Calculations on Sc4 Se3 Si1 in No. 139 with DFT-PBEsol yield a mass per unit volume of 4.69 g cm⁻³, an E$_{compound}$ − E$_{competing}$ phases of 16 meV per atom and a density of states at the Fermi energy of 0.41 per eV per atom. With DFT-PBEsol, we obtain for Pb1 Pt2 Zr6 in No. 140 a mass per unit volume of 10.07 g cm⁻³, an E$_{compound}$ − E$_{competing}$ phases of 92 meV per atom and a density of states at the Fermi energy of 1.10 per eV per atom. Calculations on pilsenite (Bi4Te3) in R-3m with optB86b-vdW yield a mass per unit volume of 8.36 g cm⁻³, an E$_{compound}$ − E$_{competing}$ phases of -10 meV per atom and a density of states at the Fermi energy of 0.02 per eV per atom. Measurements on Bi4Te3 (R-3m) find a density of 8.45 g/cm³ (pilsenite). Calculations on F8 S1 Si1 in No. 1 with r²SCAN+rVV10 yield a mass per unit volume of 2.65 g cm⁻³ and a cohesive energy (E$_{coh}$) of 4.01 eV/atom. Calculations on MnAg2 in I4/mmm with DFT-r2SCAN yield a mass per unit volume of 8.96 g cm⁻³, an E$_{compound}$ − E$_{competing}$ phases of 49 meV per atom, a cohesive energy (E$_{coh}$) of 2.96 eV/atom and a density of states at the Fermi energy of 0.37 per eV per atom. With DFT-r2SCAN, we obtain for Nb4 O8 Tl3 in No. 187 a mass per unit volume of 8.27 g cm⁻³, an E$_{compound}$ − E$_{competing}$ phases of 115 meV per atom, a cohesive energy (E$_{coh}$) of 5.77 eV/atom and a density of states at the Fermi energy of 0.34 per eV per atom. Calculations on VWO4 in Cmmm with r²SCAN+U yield a mass per unit volume of 7.57 g cm⁻³ and an E$_{compound}$ − E$_{competing}$ phases of -20 meV per atom. Calculations on Li16Cu5Ge5Te3 in R3m with DFT-r2SCAN yield a mass per unit volume of 4.24 g cm⁻³, an E$_{compound}$ − E$_{competing}$ phases of 52 meV per atom, a cohesive energy (E$_{coh}$) of 2.99 eV/atom and a density of states at the Fermi energy of 0.18 per eV per atom.